{"compound": "α-cristobalite SiO2(101) slab with 4.9 Si-bound CH3 per nm² of surface", "system": "surface Si atom (bonded to 3 O, and to C of the adsorbate; 2.3 Å below the adsorbate-free surface's top heavy atom) beside reacted CO (turned into C2H3O (with CH3 from the slab, on Si)), coverage 0.61 per nm²", "method": "r²SCAN on r²SCAN+rVV10 geometries", "remark": "other products may be lower", "Bader charge on Si in the ground state [e]": 3.12, "Bader atomic charge q(Si) in the core-hole final state, hole charge counted [e]": 2.95}
{"compound": "bare NiSi(010), in the setting Pnma, whose b is the shortest axis", "system": "surface Si atom (bonded to 4 Ni and Si, and to W of the adsorbate; 0.2 Å above the adsorbate-free surface's top heavy atom) beside reacted WOCl4 (split into Cl3OW (on Ni and Si) and Cl (on Si)), coverage 0.89 per nm²", "method": "r²SCAN on r²SCAN+rVV10 geometries", "remark": "the thin slab distorts; the surface is metastable, as it has a lower form; other products may be lower", "Bader charge on Si in the ground state [e]": 0.32, "Bader atomic charge q(Si) in the core-hole final state, hole charge counted [e]": -0.54}
{"compound": "amorphous Al2O3 bearing 7.2 OH groups per square nanometer", "system": "Si atom (in a molecule with no bond to the surface; bonded to 3 C and Cl) of intact adsorbed SiMe3Cl, coverage 0.90 per nm²", "method": "r²SCAN on r²SCAN+rVV10 geometries", "remark": "one small patch, and a learned potential made the glass; the surface is metastable, as it has a lower form; at best metastable, as a reacted form is lower", "Bader charge on Si in the ground state [e]": 2.80, "Bader atomic charge q(Si) in the core-hole final state, hole charge counted [e]": 1.85, "core-hole-induced increase in the adsorbate's Bader electron count (overestimates CT)": 0.07}
{"compound": "4H-SiC", "space_group": "P63mc", "system": "P_Si–B_Si pair, 4H polytype, charge 0, on the Si site with 4 C at 1.89 to 1.90 Å and the Si site with 4 C at 1.88 to 1.89 Å", "method": "r2SCAN", "Bader atomic charge at a single Si site (distance to defect centre: 3.4 Å) [e]": 2.71, "Bader atomic charge at a single Si site (distance to defect centre: 3.8 Å) [e]": 2.73, "mean Bader charge per atom for 2 Si atoms lying 4.4 Å from the defect center [e]": 2.72, "Bader atomic charge at a single Si site (distance to defect centre: 4.6 Å) [e]": 2.71}
{"compound": "bare (0001)-oriented β-Si3N4 surface", "system": "surface Si atom (bonded to 3 N, and to Cl of the adsorbate; 0.2 Å below the adsorbate-free surface's top heavy atom) beside reacted HCl (split into Cl (on Si) and H (on N)), coverage 0.67 per nm²", "method": "r²SCAN on r²SCAN+rVV10 geometries", "remark": "the surface is metastable, as it has a lower form; other products may be lower", "Bader charge on Si in the ground state [e]": 3.04, "Bader atomic charge q(Si) in the core-hole final state, hole charge counted [e]": 2.87}
{"compound": "Mo(110), with half a layer of O in threefold hollows (2×1)", "system": "Si atom (in C3H7Cl2Si; bonded to C and 2 Cl, and to O of the surface) of reacted Si(nPr)Cl3 (split into C3H7Cl2Si (on O) and Cl (on Mo)), coverage 0.89 per nm²", "method": "r²SCAN on r²SCAN+rVV10 geometries", "remark": "other products may be lower", "Bader charge on Si in the ground state [e]": 2.92, "Bader atomic charge q(Si) in the core-hole final state, hole charge counted [e]": 2.32, "core-hole-induced increase in the adsorbate's Bader electron count (overestimates CT)": 0.55}
{"compound": "clean RuAl(110) surface", "system": "Si atom (bonded to N and 3 C) of intact adsorbed SiMe3(NMe2), coverage 1.00 per nm²", "method": "r²SCAN on r²SCAN+rVV10 geometries", "remark": "the hole is probably overscreened in this small cell", "Bader atomic charge q(Si) in the core-hole final state, hole charge counted [e]": 2.02, "core-hole-induced increase in the adsorbate's Bader electron count (overestimates CT)": 0.40}
{"compound": "amorphous SiO2 layer between (001)-oriented TaN electrodes with an additional 4.0 oxygen atoms per square nanometre", "system": "Si atom (bonded to 4 O at 1.61 to 1.65 Å; 5.5 Å into the amorphous SiO2 from the electrode's outer plane) in a stack", "method": "r2SCAN", "remark": "one small model of the interface", "Bader charge on Si in the ground state [e]": 3.36, "number of extra electrons on the core-ionised atom in bands within approximately 1 eV of the Fermi level": 0.01}
{"compound": "zircon-type HfSiO4", "system": "V_O defect, charge +2", "method": "r2SCAN", "Bader atomic charge at a single Si site (distance to defect centre: 5.2 Å) [e]": 3.19}
{"compound": "bare Si(100) p(2×2) surface with tilted dimers", "system": "surface Si atom (bonded to Si, and to 2 F and N of the adsorbate; 0.1 Å above the adsorbate-free surface's top heavy atom) beside reacted NF3 (split into N (on Si) and 3 × F (on Si)), coverage 0.85 per nm²", "method": "r²SCAN on r²SCAN+rVV10 geometries", "remark": "other products may be lower", "Bader charge on Si in the ground state [e]": 2.24, "Bader atomic charge q(Si) in the core-hole final state, hole charge counted [e]": 2.06}
{"compound": "clean monoclinic HfO2(-111) slab", "system": "Si atom (in C3H9Si; bonded to 3 C, and to O of the surface) of reacted SiMe3(NHSiMe3) (split into C3H9Si (on O) and C3H10NSi (on Hf)), coverage 0.76 per nm²", "method": "r²SCAN on r²SCAN+rVV10 geometries", "remark": "other products may be lower", "Bader charge on Si in the ground state [e]": 2.90, "Bader atomic charge q(Si) in the core-hole final state, hole charge counted [e]": 2.23, "core-hole-induced increase in the adsorbate's Bader electron count (overestimates CT)": 0.25}
{"compound": "clean TiN(100) surface", "system": "Si atom (bonded to 4 F, and to N of the surface) of intact adsorbed SiF4, coverage 0.86 per nm²", "method": "r²SCAN on r²SCAN+rVV10 geometries", "Bader charge on Si in the ground state [e]": 3.23, "Bader atomic charge q(Si) in the core-hole final state, hole charge counted [e]": 3.18, "core-hole-induced increase in the adsorbate's Bader electron count (overestimates CT)": 0.81}
{"compound": "adsorbate-free (111) surface of CoSi2 with Si/Co/Si as its top three atomic layers", "system": "surface Si atom (bonded to 3 Co and Si, and to Cl and Mo of the adsorbate; 0.1 Å above the adsorbate-free surface's top heavy atom) beside reacted MoCl5 (split into Cl3Mo (on Co and Si), Cl (on Co and Si) and Cl (on Si)), coverage 0.91 per nm²", "method": "r²SCAN on r²SCAN+rVV10 geometries", "remark": "other products may be lower", "Bader charge on Si in the ground state [e]": 0.79, "Bader atomic charge q(Si) in the core-hole final state, hole charge counted [e]": -0.03}
{"compound": "hydroxylated wurtzite ZnO(0001) with a bridging OH density of 5.6 × 10¹⁴ cm⁻²", "system": "Si atom (in C3H9Si; bonded to 3 C, and to O of the surface) of the adsorbed product of the step O-H* + SiMe3(NMe2) → O-SiMe3* + HNMe2, coverage 0.92 per nm²", "method": "r²SCAN on r²SCAN+rVV10 geometries", "remark": "the slab has an unscreened polarization field; the product may have lower forms", "Bader charge on Si in the ground state [e]": 2.91, "Bader atomic charge q(Si) in the core-hole final state, hole charge counted [e]": 2.27, "core-hole-induced increase in the adsorbate's Bader electron count (overestimates CT)": 0.28}
{"compound": "bare Cu(111)", "system": "Si atom (bonded to 3 C and Cl) of intact adsorbed SiMe3Cl, coverage 1.14 per nm²", "method": "r²SCAN on r²SCAN+rVV10 geometries", "remark": "the hole is probably overscreened in this small cell", "Bader atomic charge q(Si) in the core-hole final state, hole charge counted [e]": 1.81, "core-hole-induced increase in the adsorbate's Bader electron count (overestimates CT)": 0.45}
{"compound": "clean C54-TiSi2(001)", "system": "surface Si atom (bonded to Si and 4 Ti, and to Ta of the adsorbate; 0.1 Å below the adsorbate-free surface's top heavy atom; one of 2 alike) beside reacted TaCl5 (split into Cl4Ta (on Si and Ti) and Cl (on Ti)), coverage 0.64 per nm²", "method": "r²SCAN on r²SCAN+rVV10 geometries", "remark": "the thin slab distorts; the surface is metastable, as it has a lower form; other products may be lower", "Bader charge on Si in the ground state [e]": -0.47, "Bader atomic charge q(Si) in the core-hole final state, hole charge counted [e]": -1.10}
{"compound": "TaC", "space_group": "Fm-3m", "system": "Si_Ta defect", "method": "r2SCAN", "Bader charge on Si [e]": 2.50, "atomic magnetic moment of silicon [μB]": 0.0, "trace of the relaxation volume tensor [Å^3]": -3.3, "shortest Si-C interatomic distance [angstrom]": 2.11}
{"compound": "adsorbate-free Co(0001)", "system": "Si atom (bonded to 3 C and Cl) of intact adsorbed SiMe3Cl, coverage 1.19 per nm²", "method": "r²SCAN on r²SCAN+rVV10 geometries", "remark": "at best metastable, as a reacted form is lower", "Bader charge on Si in the ground state [e]": 2.79}
{"compound": "BP", "space_group": "F-43m", "system": "Si solute atom at an B lattice site, coherent TB on (111),, a rotation twin, charge +1", "method": "r²SCAN (VASP)", "silicon Bader net charge at the nearest site to the fault plane [e]": 2.2, "closest silicon–phosphorus contact at the position nearest the plane of the fault [angstrom]": 2.167, "off-center displacement of Si at the site closest to the fault plane [angstrom]": 0.01, "Bader charge of Si far from the fault [e]": 2.2, "distance from Si to its nearest P neighbor in the bulk-like region far from the fault [angstrom]": 2.165, "off-center displacement of Si far from the fault [angstrom]": 0.01}
{"compound": "Ta2C", "space_group": "P-3m1", "system": "Si_Ta defect", "method": "r2SCAN", "Bader charge on Si [e]": -0.19, "atomic magnetic moment of silicon [μB]": 0.0, "trace of the relaxation volume tensor [Å^3]": -3.5, "shortest Si-C interatomic distance [angstrom]": 2.44, "shortest Si-Ta interatomic distance [angstrom]": 2.74}
{"compound": "Si0.5Ge0.5(100)-2×1 with 1 ML of Cl (one on every dimer atom)", "system": "surface Si atom (bonded to Cl, Si and 2 Ge; 2.1 Å below the surface's top heavy atom; one of 2 alike)", "method": "r²SCAN on r²SCAN+rVV10 geometries", "remark": "one random arrangement of the alloy", "Bader charge on Si in the ground state [e]": 0.92, "Bader atomic charge q(Si) in the core-hole final state, hole charge counted [e]": -0.06}